Computed values

| compound | symmetry | functional | modulus of rigidity (G) [GPa] | Young modulus [GPa] | lab value |
|---|---|---|---|---|---|
| ScPt | R-3m | r2SCAN | 32 | 89 | - |
| orthorhombic AsFeTe | P21212 | r2SCAN | 98 | 230 | - |
| Ni10Co7Fe6Si7O40 | Cm | r2SCAN | 86 | 226 | - |
| orthorhombic BeCN2 | Pca21 | r2SCAN | 119 | 250 | - |
| hexagonal Os3W | P63/mmc | r2SCAN | 233 | 586 | - |
| orthorhombic PtSSi | Pca21 | r2SCAN | 91 | 228 | - |
| BaMn2N2 | P21/m | r2SCAN | 34 | 90 | - |
| Ca6CoPd8Si3 | C2/m | PBEsol | 45 | 118 | - |
| tetragonal CoPd5S2Zn | I-4m2 | r2SCAN | 45 | 119 | - |
| SiB2CS2 | P3m1 | r²SCAN+rVV10 | 58 | 139 | - |
| monoclinic copper(II) diselenite (CuSe2O5) | C2/c | r²SCAN+U+rVV10 | 19 | 47 | - |
| TiO2 | C2 | r2SCAN | 28 | 73 | TiO2 (phase not stated): Young's modulus = 288 GPa (polycrystal, 298 K); TiO2 (rutile, P42/mnm): shear modulus = 108.1 GPa (isotropic polycrystalline average) |
| K2BaSnTe4 | I-42m | r²SCAN+rVV10 | 6 | 16 | - |
| Ti5Co8Rh2In5 | I4/mmm | r2SCAN | 85 | 217 | - |
| Be4AlO4N | Imm2 | r2SCAN | 142 | 347 | - |
| orthorhombic LiO3Sc2 | Immm | r2SCAN | 111 | 270 | - |
| hexagonal GeHfPd | P-62m | r2SCAN | 70 | 183 | - |
| orthorhombic AuO3P | Pnna | r2SCAN | 9 | 23 | - |
| monoclinic O3WZn | C2/c | r²SCAN+U | 68 | 184 | - |
| hexagonal FeInO3 | P63/mmc | r²SCAN+U | 72 | 190 | - |
| monoclinic PS6ScZr | C2/c | r²SCAN+rVV10 | 9 | 24 | - |
| rhombohedral HgNi3O8Xe | R-3m | r²SCAN+U | 23 | 63 | - |
| monoclinic ferric fluoride (FeF3) | P21/m | r²SCAN+U | 36 | 76 | - |
| rhombohedral AsB6K2Si | R-3m | r2SCAN | 41.3 | 99.8 | - |